## Ru substituting for Co at the coincidence interface of Si-terminated CoSi2(111) with two sheets of graphene, one solute atom in 1.10 nm², cells matched 3:7 at the surfaces, in-plane twist 10.9°, graphene strains 0.1% and 0.1%
r2SCAN+rVV10 results
remark: not checked against measurements; an idealized interface, with no sites tried inside the graphene
free-surface segregation energy from a substitutional site in bulk CoSi2 (negative if bound) (solute on the CoSi2 fracture surface): -0.49 eV

## HfF4(100) with one added HfF4 unit, reaction Hf(C2H5)3* + F* + C2H6(g) → Hf(C2H5)4* + HF(g) at the added Hf atom (originally bonded to 6 F), 1.52 nm² cell
RPBE//r2SCAN+rVV10 results
remark: not checked against measurements
reaction energy of the ligand's uptake: 3.45 eV